First-principles data

Formula	Space group	Case	Method	Remark	e²qQ/h of ²⁷Al [MHz]	Voronoi spin population of the atom [electrons]
wurtzite AlN	-	zinc-for-aluminum substitution paired with hydrogen at an interstitial site, charge -1, spin 1/2, about Cs symmetry, nucleus: Al with 4 N at 1.84 to 1.91 Å, 3.9 Å from the atom with the most spin, mean of 2 alike	PBEsol on HSE06 geometries	this charge is never the stable one	-3.77	0.015
alpha-Al2O3	R-3c	Ir on Al's site, charge -1, spin 1/2, about C1 symmetry, nucleus: Al with 6 O at 1.82 to 2.03 Å, 2.75 Å from the atom with the most spin	PBEsol on HSE06 geometries	-	-2.01	0.002